Computed values

With B3LYP-D4/C-PCM with no outer waters, we obtain for aqueous [CoF4(H2O)2]⁻ (octahedral, singlet) a shortest bond length from Co to F of 1.837 Å, a longest bond length from Co to F of 1.858 Å and a bond length from Co to water of 1.968 Å.